Calculated properties

r2SCAN meta-GGA gives the (11-20) surface of GaPdSc in P-6m2 (slab thickness = 6.5 Å) a workfunction of 4.38 eV.

MGGAC predicts that the (100) surface of Ba2Bi2Sn in P4/mbm (slab thickness = 12.6 Å) (remark: doubtful) has a workfunction of 3.01 eV.

HSE06 hybrid DFT predicts that the (10-10) surface of PdRh2Ru in R-3m (slab thickness = 7.7 Å) has a workfunction of 4.76 eV.

MGGAC predicts that a (101) film of Mg3RhAg2 (about 9 Å thick (on the ordered crystal's own axes), with Au for the outermost Ag) has a workfunction of 3.99 eV.

r²SCAN+rVV10 gives the (001) surface of TiV3 in Cmcm (slab thickness = 4.2 Å) a workfunction of 3.83 eV.

r²SCAN+SOC gives the (100) surface of PdSi2Ti2 in P4/mbm (slab thickness = 6.2 Å) a workfunction of 3.78 eV.

r2SCAN meta-GGA gives the (110) surface of Al3Co2Pd in P4/mmm (slab thickness = 7.9 Å) a workfunction of 4.91 eV.

r2SCAN meta-GGA gives the (110) surface of AsMoP in C2/m (slab thickness = 11.8 Å) a workfunction of 4.80 eV.